crystal	space group	method	result
SrCaZr2O6	Cmmm	SevenNet-0+D3(BJ) (machine-learned potential)	Debye temperature from elastic wave velocities 581.3 K
CNbSiTa	R3m	r2SCAN meta-GGA	atomic volume 14 Å³/atom